Calculated properties

## Ge (Fd-3m) with Zn on 3.12% of the Ge sites (1.4×10²¹ cm⁻³), periodic array of neutral dopants, at the undoped r2SCAN lattice, no spin-orbit coupling, conduction band edge taken at L
r2SCAN meta-GGA results
remark: the same calculation in HSE06 missed its lab check; the mass is rough, as the band is strongly mixed
optical (conductivity) effective mass of holes: 0.364 mₑ
ω$_{p}$ (unscreened): 3.22 eV

## bulk AlAs (F-43m) in which Ge substitutes for 6.25% of the As (N_Ge = 1.4×10²¹ cm⁻³), without spin-orbit coupling, periodic arrangement of neutral dopant atoms, undoped bulk r2SCAN cell dimensions
HSE06 on r2SCAN geometries results
remark: this method missed its lab check; the mass is rough, as the band is strongly mixed
optical (conductivity) effective mass of holes: 0.526 mₑ
ω$_{p}$ (unscreened): 1.89 eV